At the RPA@r2SCAN level, InRbS₂ (I4̄m2) shows an enthalpy of formation of -1.2 eV per atom.